Computed values

Crystal & Theory & Remark & Result \\
\hline
Zn$_{0.0625}$Cd$_{0.9375}$Te–Hg$_{0.3125}$Cd$_{0.6875}$Te heterointerface, strained to CdTe (001) & HSE06 + spin-orbit coupling & - & barrier height for electrons going from Zn$_{0.0625}$Cd$_{0.9375}$Te to Hg$_{0.3125}$Cd$_{0.6875}$Te -0.420 eV; barrier height for holes going from Zn$_{0.0625}$Cd$_{0.9375}$Te to Hg$_{0.3125}$Cd$_{0.6875}$Te -0.153 eV; calculated band gap of Zn$_{0.0625}$Cd$_{0.9375}$Te 1.268 eV; calculated band gap of Hg$_{0.3125}$Cd$_{0.6875}$Te 0.696 eV \\
ZnS$_{0.25}$Te$_{0.75}$–CdS heterointerface, strained to CdS (001) & HSE06 + spin-orbit coupling & - & barrier height for electrons going from ZnS$_{0.25}$Te$_{0.75}$ to CdS -1.006 eV; barrier height for holes going from ZnS$_{0.25}$Te$_{0.75}$ to CdS 1.297 eV; calculated band gap of ZnS$_{0.25}$Te$_{0.75}$ 1.818 eV; calculated band gap of CdS 2.109 eV \\
GaAs–AlAs$_{0.9375}$Sb$_{0.0625}$ heterointerface, strained to GaAs (001) & HSE06 + spin-orbit coupling & - & barrier height for electrons going from GaAs to AlAs$_{0.9375}$Sb$_{0.0625}$ 0.056 eV; barrier height for holes going from GaAs to AlAs$_{0.9375}$Sb$_{0.0625}$ 0.418 eV; calculated band gap of GaAs 1.304 eV; calculated band gap of AlAs$_{0.9375}$Sb$_{0.0625}$ 1.778 eV \\
AlAs0.875Sb0.125/Ge on GaAs(110) & HSE06 + spin-orbit coupling & this method failed a lab check: barrier for electrons & barrier height for electrons going from AlAs$_{0.875}$Sb$_{0.125}$ to Ge 0.064 eV \\